{"formula": "amorphous InGaZnO4", "case": "O atom (bonded to 2 In and 1 Ga; 3.50 Å from the defect) at interstitial H (charge -1; as a hydroxyl; nearest metals Zn at 2.3 Å, Ga at 2.3 Å, Ga at 2.5 Å, Ga at 2.6 Å and Zn at 2.9 Å)", "xc": "HSE06 on r2SCAN geometries", "remark": "such values missed their lab check; a learned potential made the glass; it may ionize in a larger cell; metals trap two of the electrons, and in HSE06 such forms are almost never as stable as charge +1", "C_Q (e²qQ/h) of ¹⁷O [MHz]": 4.31}